DFT results

At the r²SCAN level, tetragonal Ti$_6$Fe$_7$ [I4/mmm] shows a mass per unit volume of 6.79 g/cm³, a cohesive energy of 4.88 eV atom⁻¹ and a Fermi-level density of states of 0.279 per eV per atom.
At the HSE level, tetragonal Pt$_2$TiO$_6$ [P4$_2$/mnm] (temperature: 300) shows a BTE-calculated κ$_{latt}$ in the direction of easiest heat flow at 300 K (DFT-HSE06) of 40.48 W/(m·K), an average isotopically pure lattice thermal conductivity at 300 K (BTE, HSE06) of 34.21 W/(m·K), a relative weight of the four-phonon channel in the scattering of phonons that carry heat, from HSE06-based Boltzmann transport at 300 K of 2.8 %, a HSE06 BTE mean free path Λ$_{50}$ at 50% thermal conductivity accumulation at 300 K of 105.6 nm, a κ$_{ph}$(300 K) along a from HSE06 Boltzmann transport calculations of 30.40 W/(m·K) and a b-axis lattice thermal conductivity at 300 K (HSE06, phonon BTE) of 30.40 W/(m·K).